First-principles data

| crystal | space group | functional | total magnetic moment per atom [μB per atom] |
|---|---|---|---|
| Ca5HgBi3 | P63/mcm | r2SCAN+rVV10 | 0.00 |
| LiBaInAs2 | Cccm | HSE | 0.00 |
| NaPS3 | R3c | r2SCAN+rVV10 | 0.00 |
| Ca2Mg3Ag | P63/mmc | r²SCAN | 0.00 |
| RbSnI3 | R3c | r2SCAN+rVV10 | 0.00 |
| SrSn3 | R-3m | r²SCAN | 0.00 |
| NbReIrGa | F-43m | r²SCAN | 0.00 |
| Zr4SnC3 | R-3m | r²SCAN | 0.00 |
| PtCuSi | F-43m | r²SCAN | 0.00 |
| Tl3SI | R3c | r2SCAN+rVV10 | 0.00 |
| AlPN2 | P-1 | r²SCAN | 0.00 |
| SrAuSi | P-6m2 | r²SCAN | 0.00 |